Relaxed structures from a DFT study of Cl at the Σ11 (113)[1-10] symmetric tilt grain boundary in fcc Au

They can include metastable forms and reference structures, such as a clean host or a free molecule. Learned potentials proposed many of the starting structures, and made any amorphous part.

A slab (Au110Cl), relaxed in r2SCAN with the first 15 atoms held:
111
Lattice="7.2911 4.8364 0 -7.2911 4.8364 0 0 0 38.85" pbc="T T F"
Au -6.555 5.043 18.676
Au -3.639 5.044 18.676
Au -0.722 5.044 18.676
Au 2.194 5.044 18.676
Au 5.11 5.044 18.676
Au -0.733 2.415 20.056
Au 2.183 2.415 20.056
Au -2.192 7.251 20.056
Au 0.725 7.251 20.056
Au 3.641 7.251 20.056
Au -6.576 5.046 21.42
Au -3.66 5.047 21.42
Au -0.744 5.047 21.42
Au 2.173 5.047 21.42
Au 5.089 5.047 21.42
Au -3.641 2.507 6.476
Au -0.725 2.506 6.477
Au 2.194 2.506 6.477
Au -2.182 7.343 6.476
Au 0.734 7.341 6.478
Au -5.099 4.697 7.408
Au -2.182 4.697 7.407
Au 0.734 4.695 7.411
Au 3.651 4.697 7.407
Au 6.567 4.697 7.408
Au -2.182 1.896 8.841
Au 0.734 1.896 8.839
Au -3.641 6.732 8.841
Au -0.724 6.732 8.841
Au 2.192 6.732 8.841
Au -3.641 4.101 10.021
Au -0.724 4.101 10.022
Au 2.193 4.101 10.022
Au 5.109 4.101 10.021
Au 0.734 8.938 10.022
Au -0.724 1.473 11.281
Au 2.192 1.473 11.281
Au -2.182 6.31 11.281
Au 0.734 6.31 11.281
Au 3.65 6.31 11.281
Au -5.099 3.687 12.53
Au -2.183 3.686 12.53
Au 0.734 3.686 12.53
Au 3.651 3.686 12.53
Au -0.724 8.523 12.53
Au 0.734 1.061 13.746
Au -3.641 5.898 13.747
Au -0.724 5.898 13.747
Au 2.192 5.898 13.746
Au 5.109 5.898 13.747
Au -3.641 3.261 15.03
Au -0.724 3.261 15.028
Au 2.192 3.261 15.028
Au -2.183 8.097 15.03
Au 0.734 8.097 15.029
Au -0.725 0.639 16.215
Au -5.099 5.475 16.215
Au -2.182 5.475 16.215
Au 0.734 5.476 16.216
Au 3.649 5.475 16.215
Au -2.182 2.833 17.539
Au 0.733 2.833 17.537
Au 3.648 2.833 17.539
Au -0.726 7.67 17.539
Au 2.192 7.67 17.539
Au -2.2 2.843 22.564
Au 0.716 2.845 22.572
Au 3.631 2.843 22.565
Au -0.743 7.679 22.571
Au 2.174 7.679 22.571
Au -0.743 0.65 23.876
Au -5.121 5.486 23.877
Au -2.205 5.488 23.883
Au 0.713 5.484 23.88
Au 3.632 5.487 23.883
Au -3.663 3.275 25.079
Au -0.756 3.278 25.084
Au 2.179 3.278 25.084
Au -2.204 8.112 25.08
Au 0.712 8.11 25.083
Au 0.711 1.073 26.34
Au -3.669 5.912 26.345
Au -0.747 5.913 26.348
Au 2.168 5.913 26.348
Au 5.09 5.912 26.345
Au 0.709 3.694 27.539
Au -5.137 3.7 27.582
Au -2.238 3.704 27.579
Au 3.656 3.705 27.579
Au -0.736 8.536 27.582
Au -0.755 1.476 28.822
Au 2.171 1.476 28.822
Au -2.201 6.339 28.827
Au 0.708 6.345 28.837
Au 3.618 6.339 28.827
Au -0.753 4.092 29.967
Au 2.167 4.092 29.967
Au -3.695 4.142 30.064
Au 5.109 4.142 30.064
Au 0.707 8.991 30.122
Au 0.706 1.951 31.339
Au -2.237 2.03 31.402
Au -3.641 6.867 31.401
Au -0.725 6.863 31.393
Au 2.137 6.863 31.393
Au 0.706 4.605 32.342
Au -2.097 4.665 32.376
Au 3.509 4.665 32.376
Au -4.898 4.648 32.508
Au 6.31 4.647 32.508
Cl -6.585 4.496 34.298

A slab (Au109Cl), relaxed in r2SCAN with the first 15 atoms held:
110
Lattice="7.2911 4.8364 0 -7.2911 4.8364 0 0 0 38.85" pbc="T T F"
Au -6.555 5.043 18.676
Au -3.639 5.044 18.676
Au -0.722 5.044 18.676
Au 2.194 5.044 18.676
Au 5.11 5.044 18.676
Au -0.733 2.415 20.056
Au 2.183 2.415 20.056
Au -2.192 7.251 20.056
Au 0.725 7.251 20.056
Au 3.641 7.251 20.056
Au -6.576 5.046 21.42
Au -3.66 5.047 21.42
Au -0.744 5.047 21.42
Au 2.173 5.047 21.42
Au 5.089 5.047 21.42
Au -3.646 2.528 6.477
Au -0.727 2.527 6.477
Au 2.188 2.529 6.475
Au -2.187 7.363 6.477
Au 0.731 7.365 6.476
Au -5.103 4.719 7.404
Au -2.186 4.716 7.41
Au 0.73 4.719 7.407
Au 3.647 4.718 7.408
Au 6.563 4.717 7.408
Au -2.186 1.915 8.84
Au 0.73 1.915 8.84
Au -3.645 6.752 8.84
Au -0.728 6.752 8.84
Au 2.189 6.752 8.841
Au -3.644 4.119 10.021
Au -0.727 4.119 10.022
Au 2.189 4.119 10.021
Au 5.105 4.119 10.022
Au 0.731 8.955 10.021
Au -0.727 1.489 11.281
Au 2.189 1.489 11.281
Au -2.186 6.325 11.28
Au 0.731 6.325 11.281
Au 3.648 6.325 11.281
Au -5.103 3.7 12.53
Au -2.185 3.7 12.53
Au 0.732 3.7 12.53
Au 3.648 3.7 12.529
Au -0.727 8.537 12.53
Au 0.731 1.073 13.747
Au -3.643 5.91 13.747
Au -0.727 5.91 13.746
Au 2.19 5.909 13.748
Au 5.106 5.909 13.746
Au -3.643 3.269 15.028
Au -0.727 3.268 15.027
Au 2.19 3.269 15.029
Au -2.185 8.106 15.029
Au 0.733 8.105 15.03
Au -0.726 0.644 16.216
Au -5.099 5.48 16.215
Au -2.184 5.481 16.215
Au 0.731 5.479 16.215
Au 3.648 5.481 16.215
Au -2.184 2.836 17.538
Au 0.731 2.835 17.538
Au 3.648 2.836 17.539
Au -0.726 7.673 17.538
Au 2.192 7.672 17.54
Au -2.198 2.846 22.564
Au 0.715 2.843 22.564
Au 3.634 2.843 22.568
Au -0.742 7.68 22.575
Au 2.173 7.679 22.564
Au -0.746 0.654 23.874
Au -5.122 5.489 23.887
Au -2.2 5.494 23.884
Au 0.718 5.493 23.888
Au 3.636 5.489 23.88
Au -3.661 3.281 25.062
Au -0.735 3.286 25.08
Au 2.174 3.281 25.067
Au -2.2 8.119 25.091
Au 0.711 8.121 25.083
Au -3.667 5.924 26.344
Au 5.092 5.915 26.35
Au 0.695 1.083 26.35
Au -0.739 5.933 26.355
Au 2.186 5.924 26.35
Au -2.212 3.71 27.517
Au -5.143 3.702 27.558
Au 0.741 3.71 27.557
Au 3.642 3.717 27.571
Au -0.746 8.554 27.61
Au 2.175 1.49 28.814
Au -2.22 6.379 28.829
Au 0.708 6.367 28.827
Au -0.755 1.497 28.851
Au 3.64 6.333 28.857
Au -3.657 4.106 29.948
Au -0.763 4.115 29.93
Au 2.196 4.153 30.008
Au 0.642 9.072 30.148
Au 5.117 4.22 30.159
Au -2.086 2.043 31.407
Au 0.769 2.02 31.369
Au -3.617 6.982 31.434
Au -0.771 6.952 31.351
Au 2.064 6.975 31.367
Au -4.951 4.748 32.322
Au -2.171 4.74 32.328
Au 0.591 4.687 32.303
Au 3.364 4.756 32.41
Cl 4.975 5.866 33.829

A slab (Au109Cl), relaxed in r2SCAN with the first 15 atoms held:
110
Lattice="7.2911 4.8364 0 -7.2911 4.8364 0 0 0 38.85" pbc="T T F"
Au -6.555 5.043 18.676
Au -3.639 5.044 18.676
Au -0.722 5.044 18.676
Au 2.194 5.044 18.676
Au 5.11 5.044 18.676
Au -0.733 2.415 20.056
Au 2.183 2.415 20.056
Au -2.192 7.251 20.056
Au 0.725 7.251 20.056
Au 3.641 7.251 20.056
Au -6.576 5.046 21.42
Au -3.66 5.047 21.42
Au -0.744 5.047 21.42
Au 2.173 5.047 21.42
Au 5.089 5.047 21.42
Au -3.641 2.515 6.474
Au -0.724 2.514 6.477
Au 2.192 2.515 6.474
Au -2.184 7.351 6.474
Au 0.735 7.351 6.474
Au -5.099 4.706 7.405
Au -2.183 4.705 7.406
Au 0.734 4.705 7.405
Au 3.65 4.706 7.405
Au 6.567 4.704 7.407
Au -2.183 1.902 8.839
Au 0.735 1.902 8.839
Au -3.641 6.739 8.84
Au -0.724 6.738 8.838
Au 2.192 6.739 8.84
Au -3.641 4.107 10.02
Au -0.724 4.107 10.021
Au 2.192 4.108 10.02
Au 5.108 4.107 10.02
Au 0.734 8.943 10.02
Au -0.724 1.478 11.28
Au 2.191 1.478 11.281
Au -2.182 6.315 11.28
Au 0.733 6.315 11.28
Au 3.651 6.315 11.28
Au -5.101 3.691 12.529
Au -2.184 3.691 12.53
Au 0.735 3.691 12.53
Au 3.652 3.691 12.529
Au -0.725 8.528 12.53
Au 0.734 1.065 13.746
Au -3.64 5.902 13.746
Au -0.725 5.902 13.746
Au 2.191 5.902 13.746
Au 5.108 5.902 13.746
Au -3.641 3.263 15.028
Au -0.725 3.263 15.027
Au 2.192 3.263 15.028
Au -2.182 8.1 15.03
Au 0.733 8.1 15.03
Au -0.725 0.642 16.216
Au -5.099 5.477 16.215
Au -2.183 5.477 16.215
Au 0.733 5.477 16.215
Au 3.649 5.477 16.215
Au -2.183 2.835 17.537
Au 0.732 2.835 17.537
Au 3.647 2.834 17.539
Au -0.726 7.671 17.539
Au 2.193 7.671 17.539
Au -2.196 2.843 22.564
Au 0.715 2.843 22.564
Au 3.633 2.841 22.568
Au -0.741 7.677 22.573
Au 2.177 7.678 22.568
Au -0.741 0.652 23.87
Au -5.116 5.481 23.883
Au -2.204 5.49 23.89
Au 0.721 5.49 23.89
Au 3.634 5.481 23.884
Au -3.655 3.272 25.066
Au -0.741 3.283 25.082
Au 2.172 3.272 25.066
Au -2.194 8.114 25.084
Au 0.712 8.114 25.084
Au 0.706 1.074 26.346
Au -0.741 5.93 26.349
Au 5.103 5.91 26.346
Au -3.673 5.918 26.361
Au 2.191 5.918 26.361
Au -5.132 3.702 27.548
Au -2.202 3.696 27.537
Au 0.721 3.696 27.537
Au 3.651 3.702 27.548
Au -0.741 8.553 27.614
Au -2.2 6.367 28.823
Au 0.719 6.367 28.823
Au -0.741 1.489 28.868
Au 2.169 1.472 28.855
Au 3.641 6.309 28.854
Au -3.64 4.116 29.941
Au 2.159 4.116 29.941
Au -0.74 4.079 29.967
Au 5.136 4.208 30.142
Au 0.675 9.045 30.142
Au -0.74 6.954 31.344
Au -2.35 2.041 31.397
Au 0.869 2.041 31.399
Au -3.554 6.973 31.436
Au 2.074 6.973 31.436
Au -4.879 4.722 32.331
Au -2.116 4.742 32.345
Au 0.636 4.743 32.345
Au 3.399 4.722 32.331
Cl -0.739 1.354 33.262

A slab (Au109Cl), relaxed in r2SCAN with the first 15 atoms held:
110
Lattice="7.2911 4.8364 0 -7.2911 4.8364 0 0 0 38.85" pbc="T T F"
Au -6.555 5.043 18.676
Au -3.639 5.044 18.676
Au -0.722 5.044 18.676
Au 2.194 5.044 18.676
Au 5.11 5.044 18.676
Au -0.733 2.415 20.056
Au 2.183 2.415 20.056
Au -2.192 7.251 20.056
Au 0.725 7.251 20.056
Au 3.641 7.251 20.056
Au -6.576 5.046 21.42
Au -3.66 5.047 21.42
Au -0.744 5.047 21.42
Au 2.173 5.047 21.42
Au 5.089 5.047 21.42
Cl -0.722 0.664 4.836
Au -0.723 2.595 6.271
Au -3.71 2.472 6.469
Au 2.263 2.473 6.468
Au -2.182 7.265 6.486
Au 0.735 7.266 6.486
Au -2.166 4.62 7.455
Au 0.719 4.62 7.455
Au 6.568 4.603 7.504
Au -5.092 4.664 7.457
Au 3.645 4.664 7.457
Au -2.155 1.917 8.781
Au 0.708 1.917 8.781
Au -3.644 6.712 8.854
Au -0.724 6.719 8.858
Au 2.197 6.712 8.854
Au -3.634 4.093 10.043
Au -0.724 4.102 10.046
Au 2.186 4.093 10.043
Au 5.104 4.122 10.006
Au 0.74 8.958 10.006
Au -0.724 1.484 11.266
Au 2.18 1.484 11.28
Au -2.187 6.318 11.287
Au 0.74 6.318 11.287
Au 3.663 6.321 11.28
Au -5.11 3.693 12.519
Au -2.181 3.689 12.543
Au 0.733 3.689 12.543
Au 3.662 3.693 12.519
Au -0.724 8.532 12.515
Au 0.733 1.062 13.746
Au -0.724 5.907 13.748
Au 5.11 5.898 13.746
Au -3.642 5.899 13.751
Au 2.194 5.899 13.751
Au -3.646 3.263 15.021
Au -0.724 3.262 15.035
Au 2.198 3.263 15.021
Au -2.182 8.097 15.026
Au 0.734 8.097 15.026
Au -0.724 0.636 16.211
Au -5.1 5.477 16.217
Au -2.183 5.475 16.218
Au 0.734 5.475 16.218
Au 3.652 5.477 16.217
Au -2.184 2.833 17.537
Au 0.734 2.833 17.536
Au 3.648 2.834 17.539
Au -0.726 7.671 17.538
Au 2.193 7.67 17.539
Au -2.198 2.845 22.563
Au 0.716 2.845 22.563
Au 3.636 2.842 22.568
Au -0.741 7.68 22.574
Au 2.174 7.679 22.568
Au -0.741 0.65 23.873
Au -5.117 5.485 23.881
Au -2.199 5.492 23.886
Au 0.716 5.492 23.885
Au 3.634 5.486 23.881
Au -3.659 3.275 25.068
Au -0.741 3.282 25.076
Au 2.176 3.275 25.068
Au -2.194 8.114 25.091
Au 0.711 8.114 25.091
Au 0.71 1.071 26.341
Au -3.659 5.914 26.348
Au 2.176 5.914 26.348
Au 5.098 5.907 26.341
Au -0.741 5.932 26.366
Au -2.208 3.704 27.533
Au 0.725 3.703 27.533
Au -5.142 3.7 27.563
Au 3.659 3.7 27.563
Au -0.742 8.543 27.629
Au -0.742 1.489 28.826
Au 2.18 1.482 28.824
Au 3.628 6.318 28.824
Au -2.213 6.376 28.856
Au 0.73 6.376 28.856
Au -3.662 4.109 29.946
Au -0.742 4.109 29.94
Au 2.179 4.11 29.946
Au 5.144 4.229 30.168
Au 0.663 9.066 30.168
Au -2.181 2.02 31.378
Au 0.698 2.02 31.379
Au -0.742 6.938 31.359
Au -3.575 7.033 31.491
Au 2.092 7.032 31.491
Au -2.141 4.696 32.306
Au 0.658 4.696 32.306
Au -4.925 4.832 32.323
Au 3.442 4.832 32.323

A slab (Au109Cl), relaxed in r2SCAN with the first 15 atoms held:
110
Lattice="7.2911 4.8364 0 -7.2911 4.8364 0 0 0 38.85" pbc="T T F"
Au -6.555 5.043 18.676
Au -3.639 5.044 18.676
Au -0.722 5.044 18.676
Au 2.194 5.044 18.676
Au 5.11 5.044 18.676
Au -0.733 2.415 20.056
Au 2.183 2.415 20.056
Au -2.192 7.251 20.056
Au 0.725 7.251 20.056
Au 3.641 7.251 20.056
Au -6.576 5.046 21.42
Au -3.66 5.047 21.42
Au -0.744 5.047 21.42
Au 2.173 5.047 21.42
Au 5.089 5.047 21.42
Cl -0.726 7.626 4.716
Au -2.43 7.317 6.434
Au 0.98 7.317 6.433
Au -3.506 2.479 6.515
Au -0.725 2.505 6.51
Au 2.055 2.479 6.515
Au -5.04 4.686 7.532
Au -2.152 4.693 7.523
Au 0.702 4.693 7.523
Au 3.589 4.686 7.532
Au -0.725 6.829 8.739
Au -3.634 6.803 8.827
Au 2.183 6.803 8.827
Au -2.141 1.848 8.859
Au 0.69 1.848 8.859
Au -0.725 4.114 10.049
Au 5.131 4.116 9.989
Au 0.71 8.952 9.99
Au -3.636 4.137 10.072
Au 2.186 4.137 10.072
Au -0.725 1.466 11.298
Au 2.201 1.496 11.272
Au -2.173 6.337 11.265
Au 0.722 6.337 11.266
Au 3.639 6.332 11.272
Au -5.106 3.696 12.54
Au -2.178 3.699 12.538
Au 0.728 3.699 12.538
Au 3.656 3.696 12.54
Au -0.725 8.527 12.515
Au 0.738 1.068 13.745
Au -3.64 5.905 13.749
Au -0.725 5.909 13.746
Au 2.19 5.905 13.749
Au 5.102 5.905 13.745
Au -3.641 3.266 15.026
Au -0.725 3.265 15.03
Au 2.191 3.265 15.026
Au -2.179 8.105 15.026
Au 0.729 8.105 15.026
Au -0.725 0.643 16.214
Au -5.101 5.478 16.218
Au -2.184 5.479 16.213
Au 0.734 5.479 16.213
Au 3.651 5.478 16.218
Au -2.184 2.834 17.54
Au 0.733 2.834 17.54
Au 3.649 2.835 17.535
Au -0.726 7.67 17.539
Au 2.191 7.671 17.535
Au -2.199 2.843 22.569
Au 0.717 2.843 22.569
Au 3.634 2.843 22.57
Au -0.741 7.68 22.57
Au 2.176 7.68 22.57
Au -0.741 0.648 23.878
Au -5.115 5.484 23.879
Au -2.199 5.485 23.878
Au 0.716 5.484 23.878
Au 3.632 5.484 23.879
Au -3.657 3.274 25.084
Au -0.742 3.274 25.084
Au 2.174 3.273 25.084
Au -2.2 8.11 25.085
Au 0.717 8.11 25.085
Au 0.717 1.074 26.346
Au -3.656 5.91 26.347
Au -0.741 5.91 26.348
Au 2.173 5.91 26.347
Au 5.091 5.91 26.346
Au -5.116 3.696 27.566
Au -2.199 3.695 27.567
Au 0.716 3.695 27.567
Au 3.633 3.696 27.566
Au -0.742 8.532 27.567
Au -0.742 1.493 28.84
Au 2.175 1.493 28.841
Au -2.2 6.329 28.842
Au 0.717 6.329 28.842
Au 3.633 6.33 28.841
Au -3.659 4.125 30.012
Au -0.742 4.124 30.013
Au 2.176 4.125 30.012
Au 5.091 4.124 30.012
Au 0.717 8.961 30.012
Au -0.742 6.928 31.447
Au -2.2 2.093 31.451
Au 0.716 2.093 31.451
Au -3.658 6.931 31.452
Au 2.175 6.931 31.452
Au -5.116 4.739 32.378
Au -2.202 4.738 32.376
Au 0.718 4.738 32.375
Au 3.633 4.739 32.377
Au 6.549 4.737 32.375
